Ti3Pd4Zn2 in C2/m
functional: r²SCAN
N(E_F): 0.53 per eV per atom

FeIr₂Pt in P2/m, monoclinic
functional: r²SCAN
N(E_F): 0.73 per eV per atom